DFT results

Calculations on substitutional Nb_Hf in a Mo(110)/m-HfO2(010)/Mo(110) stack with 5.6 excess O atoms per nm² (distance to the outermost electrode plane 3.2 Å, interface 1, in HfO2 (monoclinic), coordination 7 O, sheet density 9.4×10¹³ cm⁻²) with HSE06 (remark: one site in one model; a hybrid's energy for a metal is a doubtful reference; not checked against measurements) yield a formation energy at the electrode's Fermi level (against bcc Nb and hcp Hf) of 2.89 eV.
With r2SCAN, we obtain for an O vacancy in a stack of amorphous HfO2 between Pt(111) electrodes (7.5 Å from the electrode's outer plane at interface 1, in the amorphous HfO2, at a site bonded to 4 Hf, 9.9×10¹³ per cm²) (remark: one site in one model; the defect moves or rebonds away from this site; includes another atom's leaving its site; includes a wider rearrangement of the stack; a lone defect's would differ; not checked against measurements) a formation energy at the electrode's Fermi level (against O2 molecules) of 2.82 eV and a scavenging energy to move this site's O into the electrode (negative if favourable) (between the electrode's inner atoms) of 3.84 eV.
Calculations on Al on W's site in a stack of orthorhombic Hf0.5Zr0.5O2 between W(001) electrodes with 6.0 more O per nm² (outermost electrode layer at interface 1, site coordinated by 2 O + 6 W, 7.5×10¹³ cm⁻²) with HSE06 (remark: one site in one model; far spins add noise; a hybrid's energy for a metal is a doubtful reference; not checked against measurements) yield a formation energy at the electrode's Fermi level (against fcc Al and bcc W) of -1.37 eV.
Calculations on the N_O substitutional defect in the TiN(111)/m-HfO2(001)/TiN(111) heterostructure (distance to the outermost electrode plane 1.1 Å, interface 1, neighbours: 2 Hf, 1 Ti, sheet density 6.3×10¹³ cm⁻²) with r2SCAN (remark: one site in one model; the defect moves or rebonds away from this site; not checked against measurements) yield a formation energy at the electrode's Fermi level (against N2 molecules and O2 molecules) of 2.83 eV.
Calculations on an N vacancy in a stack of orthorhombic Hf0.5Zr0.5O2 between TiN(111) electrodes (1.2 Å inside the electrode from interface 1, at a site bonded to 6 Ti, 6.3×10¹³ per cm²) with LAK (remark: one site in one model; far spins add noise; not checked against measurements) yield a formation energy at the electrode's Fermi level (against N2 molecules) of 3.08 eV.
With HSE06, we obtain for an O vacancy in a stack of monoclinic ZrO2(010) between TiN(001) electrodes (4.6 Å from the electrode's outer plane at interface 1, in the monoclinic ZrO2, at a site bonded to 3 Zr, 9.2×10¹³ per cm²) (remark: one site in one model; includes another atom's leaving its site; not checked against measurements) a formation energy at the electrode's Fermi level (against O2 molecules) of 5.44 eV, a scavenging energy to move this site's O into the electrode (negative if favourable) (on an inner site of the electrode's N in its middle plane, which is pushed towards the interface or into it) of 7.03 eV, a scavenging energy to move this site's O into the electrode (negative if favourable) (in a vacancy of N that the electrode already has) of 1.46 eV and an energy to move this site's O to the nearer interface (negative if favourable) of 0.10 eV.
Calculations on Al on Mo's site in a stack of amorphous Al2O3 between Mo(110) electrodes (outermost electrode layer at interface 1, site coordinated by 3 Al + 10 Mo, 8.9×10¹³ cm⁻²) with r2SCAN (remark: one site in one model; not checked against measurements) yield a formation energy at the electrode's Fermi level (against fcc Al and bcc Mo) of -0.59 eV.
Calculations on Cl on O's site in a stack of amorphous SiO2 between Mo(110) electrodes with 1.8 more O per nm² (in a-SiO2, 8.7 Å from the outermost atomic plane of the electrode at interface 1, coordinated by 2 Si, 8.9×10¹³ cm⁻²) with LAK (remark: one site in one model; the defect moves or rebonds away from this site; includes a wider rearrangement of the stack; a lone defect's would differ; not checked against measurements) yield a formation energy at the electrode's Fermi level (against Cl2 molecules and O2 molecules) of 4.81 eV.